GeTa2Te4 (space group P21/c), nonmagnetic calculation | r²SCAN+rVV10 | density: 8.50 g/cm³ | cohesive energy: 4.82 eV/atom | states at Fermi level: 0.029 per eV per atom
CaZnHf2N4 (space group P-3m1) | r2SCAN | net moment: 0.0 μB/atom